{"formula": "Sr₃Ir₄Al₄ intermetallic", "sg": "I4̄3m, No. 217", "xc": "r2SCAN", "states at the Fermi level [per eV per atom]": 0.48}
{"formula": "La₂Pd₃Cu₂ intermetallic", "sg": "Cmcm, No. 63", "xc": "r2SCAN", "states at the Fermi level [per eV per atom]": 0.41}